trigonal ordered Sc$_{0.5}$Ga$_{0.5}$N (space group P3m1, no. 156) / DFT-PBE / computed band gap: 2.4 eV
CdSnGa4O8 (space group F-43m) / MACE-MPA-0 (machine-learned potential) / enthalpy of formation: -1.7 eV/atom
K2NiF4-type ZrSr$_{2}$O$_{4}$, +0.5% uniaxial strain along [110] / rigid-ion Morse (force field) / strain energy E$_{s}$: 0.181 meV atom⁻¹ / uniaxial stress (tension positive): 0.739 GPa
cubic Si$_{3}$N$_{4}$, +1.5% biaxial strain in the (001) plane, other dimensions held / DFT-PBEsol / average electron effective mass: 0.38 mₑ [observed: Si3N4 (amorphous): electron mass = 0.5 m_e (film, approximate value)]
hexagonal ordered Ta$_{0.5}$Nb$_{0.5}$N (space group P$\bar{6}$m2, no. 187), +1.5% biaxial strain in the (0001) plane / PET-MAD-S 1.6 (machine-learned potential) / volume per atom: 11 Å³/atom
half-Heusler SnNiTh / SCAN / average electron effective mass: 0.31 mₑ
rhombohedral ordered Ga$_{0.5}$Al$_{0.5}$ (space group R$\bar{3}$m, no. 166), +3% shear strain between [1-100] and [0001] / DFT-PBE / electronic DOS in a window of about ±0.2 eV centered on the Fermi energy: 0.410 states/eV per atom / ⟨v$_{F}$⟩: 14.18 10⁵ m/s / strain energy E$_{s}$: 0.588 meV atom⁻¹ / tangential stress: 0.201 GPa
DyMnIn (space group Pnma) / DFT-PBE / volume per atom: 23 Å³/atom